Relaxed structures from a DFT study of Ti(N(CH3)2)2Cl2 adsorbed on Al-terminated Al3Ti(110) precovered with 2.9 N(CH3)2 per nm²

They can include metastable forms and reference structures, such as a clean host or a free molecule. Learned potentials proposed many of the starting structures, and made any amorphous part.

A slab (Al66C12Cl2H36N6Ti19, net moment 0.3 μB), relaxed in rev-vdW-DF2 with the first 48 atoms held:
141
Lattice="10.842 0 0 -2.7105 12.9145 0 0 0 32.5" pbc="T T F"
Al 1.355 2.152 6
Al 4.066 2.152 6
Al 6.776 2.152 6
Al 9.487 2.152 6
Al -1.355 6.457 6
Al 1.355 6.457 6
Al 4.066 6.457 6
Al 6.776 6.457 6
Al -1.355 10.762 6
Al 1.355 10.762 6
Al 4.066 10.762 6
Al 6.776 10.762 6
Al 0 0 7.355
Ti 2.711 0 7.355
Al 5.421 0 7.355
Ti 8.132 0 7.355
Ti 0 4.305 7.355
Al 2.71 4.305 7.355
Ti 5.421 4.305 7.355
Al 8.132 4.305 7.355
Al 0 8.61 7.355
Ti 2.711 8.61 7.355
Al 5.421 8.61 7.355
Ti 8.131 8.61 7.355
Al 1.355 2.152 8.71
Al 4.066 2.152 8.71
Al 6.776 2.152 8.71
Al 9.487 2.152 8.71
Al -1.355 6.457 8.71
Al 1.355 6.457 8.71
Al 4.066 6.457 8.71
Al 6.776 6.457 8.71
Al -1.355 10.762 8.71
Al 1.355 10.762 8.71
Al 4.066 10.762 8.71
Al 6.776 10.762 8.71
Ti 0 0 10.066
Al 2.711 0 10.066
Ti 5.421 0 10.066
Al 8.132 0 10.066
Al 0 4.305 10.066
Ti 2.71 4.305 10.066
Al 5.421 4.305 10.066
Ti 8.132 4.305 10.066
Ti 0 8.61 10.066
Al 2.711 8.61 10.066
Ti 5.421 8.61 10.066
Al 8.131 8.61 10.066
Al 1.343 2.139 11.421
Al 4.061 2.142 11.399
Al 9.501 2.149 11.397
Al 6.776 2.151 11.374
Al 1.361 6.447 11.425
Al 4.059 6.444 11.424
Al 6.781 6.453 11.428
Al 9.479 6.458 11.426
Al -1.358 10.761 11.408
Al 1.36 10.766 11.42
Al 4.074 10.758 11.411
Al 6.762 10.757 11.41
Ti 8.125 0.05 12.704
Ti -0.003 4.32 12.693
Ti 2.698 8.633 12.728
Ti 8.128 8.667 12.739
Ti 2.712 0.001 12.78
Ti 5.418 4.288 12.77
Al 5.438 0.007 12.945
Al 2.699 4.267 12.891
Al 8.141 4.323 12.878
Al 5.416 8.618 12.924
Al 8.116 12.905 12.901
Al -0.007 8.619 13.079
Al 6.779 2.169 14.004
Al 1.365 2.095 14.129
Al 4.083 2.106 14.094
Al 9.461 2.153 14.083
Al -1.338 6.388 14.141
Al 1.341 6.364 14.134
Al 4.086 6.414 14.121
Al 6.754 6.441 14.134
Al 4.025 10.723 14.11
Al -1.352 10.788 14.128
Al 1.362 10.797 14.081
Al 6.762 10.777 14.124
N -0.048 2.108 15.58
N 2.737 6.292 15.605
N 8.117 6.393 15.617
N 5.372 10.759 15.602
H 10.662 0.006 15.85
H 2.84 4.182 15.849
H 8.235 8.506 15.835
H 5.241 12.874 15.818
H -0.045 4.216 15.851
H 7.97 4.295 15.928
H 2.58 8.389 15.908
H 5.481 8.663 15.935
C 5.195 11.967 16.439
C -0.104 0.921 16.452
C -0.051 3.295 16.455
C 2.884 5.098 16.456
C 7.974 5.229 16.51
C 2.632 7.459 16.496
C 8.244 7.6 16.46
C 5.415 9.6 16.51
Cl 4.801 1.236 16.606
Cl -1.072 10.878 16.83
H 4.211 11.941 16.942
H 3.858 5.114 16.982
H 9.193 7.581 17.027
H 0.798 0.849 17.082
H 9.86 0.985 17.118
H 0.831 3.29 17.113
H 9.892 3.288 17.095
H 7.022 5.289 17.07
H 1.719 7.379 17.115
H 4.507 9.57 17.135
H 2.083 5.067 17.215
H 8.801 5.198 17.24
H 3.501 7.509 17.176
H 7.413 7.655 17.185
H 6.29 9.673 17.18
H 5.983 12.014 17.211
Ti 0.673 12.422 17.315
H 1.166 9.462 17.699
H 2.929 2.53 18.053
N 1.812 11.342 18.385
H 2.781 9.466 18.471
C 1.762 9.899 18.506
N 2.573 0.555 18.697
C 2.522 1.987 18.914
H 1.481 2.325 19.091
H 5.392 0.121 19.303
H 3.651 11.542 19.409
C 2.62 11.947 19.432
H 1.313 9.597 19.476
H -0.616 11.664 19.695
H 3.111 2.27 19.811
C -0.731 12.75 19.815
H 0.894 0.05 19.887
H 2.202 11.731 20.436
H 2.443 0.135 20.775

A slab (Al66C12Cl2H36N6Ti19), relaxed in rev-vdW-DF2 with the first 48 atoms held:
141
Lattice="10.842 0 0 -2.7105 12.9145 0 0 0 32.5" pbc="T T F"
Al 1.355 2.152 6
Al 4.066 2.152 6
Al 6.776 2.152 6
Al 9.487 2.152 6
Al -1.355 6.457 6
Al 1.355 6.457 6
Al 4.066 6.457 6
Al 6.776 6.457 6
Al -1.355 10.762 6
Al 1.355 10.762 6
Al 4.066 10.762 6
Al 6.776 10.762 6
Al 0 0 7.355
Ti 2.711 0 7.355
Al 5.421 0 7.355
Ti 8.132 0 7.355
Ti 0 4.305 7.355
Al 2.71 4.305 7.355
Ti 5.421 4.305 7.355
Al 8.132 4.305 7.355
Al 0 8.61 7.355
Ti 2.711 8.61 7.355
Al 5.421 8.61 7.355
Ti 8.131 8.61 7.355
Al 1.355 2.152 8.71
Al 4.066 2.152 8.71
Al 6.776 2.152 8.71
Al 9.487 2.152 8.71
Al -1.355 6.457 8.71
Al 1.355 6.457 8.71
Al 4.066 6.457 8.71
Al 6.776 6.457 8.71
Al -1.355 10.762 8.71
Al 1.355 10.762 8.71
Al 4.066 10.762 8.71
Al 6.776 10.762 8.71
Ti 0 0 10.066
Al 2.711 0 10.066
Ti 5.421 0 10.066
Al 8.132 0 10.066
Al 0 4.305 10.066
Ti 2.71 4.305 10.066
Al 5.421 4.305 10.066
Ti 8.132 4.305 10.066
Ti 0 8.61 10.066
Al 2.711 8.61 10.066
Ti 5.421 8.61 10.066
Al 8.131 8.61 10.066
Al 1.349 2.145 11.433
Al 4.073 2.144 11.433
Al 6.77 2.145 11.435
Al 9.494 2.144 11.434
Al 1.356 6.459 11.388
Al 4.064 6.459 11.388
Al 6.777 6.459 11.388
Al 9.485 6.459 11.388
Al -1.349 10.752 11.426
Al 1.348 10.752 11.424
Al 4.072 10.752 11.427
Al 6.769 10.752 11.426
Ti 2.71 0.01 12.73
Ti 8.131 0.01 12.73
Ti 0 4.361 12.724
Ti 5.421 4.361 12.724
Al -0.001 8.605 12.839
Ti 2.71 8.604 12.755
Al 5.42 8.607 12.841
Ti 8.13 8.605 12.756
Al 2.71 12.903 12.949
Al 8.132 12.9 12.948
Al 2.711 4.297 13.019
Al 8.131 4.294 13.021
Al -1.362 6.484 14.027
Al 1.361 6.486 14.027
Al 4.06 6.486 14.027
Al 6.782 6.485 14.027
Al 1.379 2.119 14.145
Al 4.047 2.124 14.145
Al 6.799 2.114 14.15
Al 9.468 2.117 14.147
Al -1.367 10.683 14.149
Al 1.366 10.686 14.144
Al 4.054 10.686 14.151
Al 6.786 10.688 14.151
N 0.005 2.177 15.622
N 5.421 2.18 15.625
N 0.002 10.567 15.633
N 5.42 10.572 15.639
H -0.001 4.301 15.744
H 5.449 4.304 15.739
H -0.004 8.448 15.8
H 5.429 8.453 15.807
H 0.01 0.091 16.012
H 5.408 0.096 16.021
H -0.002 12.66 15.977
H 5.416 12.666 15.987
C 0.004 3.427 16.411
C 5.427 3.434 16.409
C 0.011 9.336 16.446
C 5.421 9.341 16.453
C 0.013 1.044 16.563
C 5.404 1.051 16.569
C 0.007 11.72 16.552
C 5.413 11.725 16.559
H 4.521 3.502 17.04
H 0.903 3.482 17.053
H 6.315 3.476 17.067
H 9.95 3.477 17.059
H -0.875 9.302 17.107
H 0.921 9.293 17.073
H 4.52 9.298 17.093
H 6.315 9.307 17.103
H 0.914 1.081 17.204
H 4.501 1.092 17.205
H 6.287 1.085 17.233
H 9.968 1.078 17.221
H -0.88 11.694 17.212
H 0.907 11.701 17.193
H 4.515 11.699 17.203
H 6.301 11.701 17.218
H 2.776 10.599 18.994
H 2.529 12.324 19.434
H 0.387 10.098 19.626
C 2.792 11.324 19.831
H 0.147 11.813 20.054
H 3.828 11.374 20.205
C 0.498 10.837 20.444
N 1.873 10.923 20.885
H -0.155 10.54 21.274
Cl 4.209 8.968 22.255
Ti 2.697 10.612 22.547
H 1.385 8.099 22.918
Cl 3.619 12.538 23.243
H -0.263 8.67 23.312
C 0.798 8.706 23.621
N 1.28 10.079 23.646
H -0.531 10.984 24.259
C 0.536 10.943 24.548
H 0.942 11.963 24.53
H 0.878 8.244 24.622
H 0.589 10.565 25.585

A slab (Al66C8H24N4Ti18), relaxed in rev-vdW-DF2 with the first 48 atoms held:
120
Lattice="10.842 0 0 -2.7105 12.9145 0 0 0 30" pbc="T T F"
Al 1.355 2.152 6
Al 4.066 2.152 6
Al 6.776 2.152 6
Al 9.487 2.152 6
Al -1.355 6.457 6
Al 1.355 6.457 6
Al 4.066 6.457 6
Al 6.776 6.457 6
Al -1.355 10.762 6
Al 1.355 10.762 6
Al 4.066 10.762 6
Al 6.776 10.762 6
Al 0 0 7.355
Ti 2.711 0 7.355
Al 5.421 0 7.355
Ti 8.132 0 7.355
Ti 0 4.305 7.355
Al 2.71 4.305 7.355
Ti 5.421 4.305 7.355
Al 8.132 4.305 7.355
Al 0 8.61 7.355
Ti 2.711 8.61 7.355
Al 5.421 8.61 7.355
Ti 8.131 8.61 7.355
Al 1.355 2.152 8.71
Al 4.066 2.152 8.71
Al 6.776 2.152 8.71
Al 9.487 2.152 8.71
Al -1.355 6.457 8.71
Al 1.355 6.457 8.71
Al 4.066 6.457 8.71
Al 6.776 6.457 8.71
Al -1.355 10.762 8.71
Al 1.355 10.762 8.71
Al 4.066 10.762 8.71
Al 6.776 10.762 8.71
Ti 0 0 10.066
Al 2.711 0 10.066
Ti 5.421 0 10.066
Al 8.132 0 10.066
Al 0 4.305 10.066
Ti 2.71 4.305 10.066
Al 5.421 4.305 10.066
Ti 8.132 4.305 10.066
Ti 0 8.61 10.066
Al 2.711 8.61 10.066
Ti 5.421 8.61 10.066
Al 8.131 8.61 10.066
Al 4.064 2.144 11.393
Al 1.353 2.152 11.402
Al 6.77 2.15 11.372
Al 9.495 2.159 11.384
Al 4.05 6.448 11.401
Al 6.79 6.451 11.402
Al -1.368 10.762 11.411
Al 1.366 10.76 11.409
Al 4.078 10.762 11.426
Al 6.765 10.765 11.427
Al -1.35 6.455 11.486
Al 1.35 6.451 11.489
Ti 8.13 0.073 12.716
Ti 5.417 4.289 12.721
Ti 2.71 8.622 12.742
Ti 8.127 8.623 12.744
Ti 2.709 0.001 12.795
Ti 0.001 4.289 12.758
Al 2.7 4.278 12.865
Al 8.139 4.3 12.856
Al -0.002 8.612 12.909
Al 10.825 0 12.976
Al 5.418 8.636 12.95
Al 2.726 12.905 12.973
Al 4.074 2.15 14.031
Al 6.754 2.187 13.998
Al 9.499 2.192 14.024
Al 1.351 2.156 14.053
Al 4.107 6.401 14.07
Al 6.725 6.403 14.072
Al -1.364 10.747 14.062
Al 1.359 10.749 14.058
Al 4.033 10.756 14.13
Al 6.8 10.759 14.132
Al 1.411 6.438 14.394
Al 9.417 6.461 14.394
N 5.413 10.896 15.595
H 8.121 0.108 15.668
N 2.992 6.134 15.689
N 7.838 6.132 15.694
H 2.841 4.014 15.784
H 8.028 4.015 15.78
N -0.004 6.782 15.774
H 0.129 8.903 15.763
H 5.413 8.833 16.021
H 3.057 8.199 16.174
H 7.727 8.191 16.191
H -0.038 4.715 16.292
C 7.633 4.844 16.384
C 3.208 4.854 16.39
C 5.409 12.164 16.353
C -0.001 8.082 16.481
H 4.283 4.688 16.59
H 6.557 4.655 16.559
C 5.411 9.788 16.561
C 3.236 7.224 16.651
C 7.568 7.209 16.663
C -0.021 5.702 16.785
H 4.279 7.194 17.017
H 6.524 7.155 17.026
H -0.941 8.25 17.025
H 4.509 12.229 16.992
H 6.304 12.232 16.999
H 0.821 8.132 17.211
H 4.514 9.834 17.205
H 6.303 9.835 17.212
H 2.677 4.84 17.357
H 8.144 4.833 17.361
H -0.903 5.788 17.437
H 0.867 5.759 17.433
H 2.583 7.126 17.535
H 8.221 7.122 17.549
